Calculated properties

m-HfO2, iridium at an interstitial site, charge -1, atom: O with 1 Ir at 2.00 Å and 3 Hf at 2.13 to 2.21 Å, 2.0 Å from the defect / PBEsol ΔSCF on r2SCAN geometries (remark: such values missed their lab check) / O 1s binding energy shift with respect to the corresponding site in the pristine bulk: 0.61 eV / O 1s XPS chemical shift vs. the mean of all oxygen sites in the defect-free crystal: 0.37 eV
Al2O3 on a 4H-SiC(0001) substrate, O atom (bonded to 3 Al at 1.78 to 1.81 Å; 1.7 Å into the amorphous Al2O3 from the interface at the C face (000-1) of 4H-SiC) in a stack / HSE06 ΔSCF (remark: atoms' shifts narrowly missed their lab check; one small model of the interface) / ΔEB(O 1s) referenced to the average line position inside the a-Al2O3 layer: 0.23 eV
amorphous InGaZnO4 (cooled at 3 K/ps), O atom (neighbours Ga at 1.80 Å (which has 4 O), Zn at 1.94 Å (4 O), Zn at 1.95 Å (4 O)), defect-free, quenched sample 1 / HSE06 ΔSCF on r2SCAN geometries (remark: not checked against measurements; a learned potential made the glass) / O 1s core-level binding energy shift relative to the O average in the defect-free film: -0.34 eV
amorphous indium gallium zinc oxide with an atomic ratio of In:Ga:Zn = 3:1:1, O atom (neighbours Zn at 1.95 Å (which has 4 O), Zn at 1.96 Å (4 O), Zn at 2.05 Å (4 O), In at 2.23 Å (6 O); 2.9 Å from the defect) at an O vacancy (charge +2; the missing O was bonded to 2 In and 2 Zn; nearest metals In at 2.0 Å, Zn at 2.3 Å, Zn at 2.3 Å, In at 3.0 Å and Zn at 3.4 Å) / r2SCAN ΔSCF (remark: not checked against measurements; a learned potential made the glass; includes a lasting rearrangement of the glass; without the cell's charged background, about 0.2 eV higher per unit of positive charge) / O 1s core-level binding energy shift relative to the O average in the defect-free film: 0.53 eV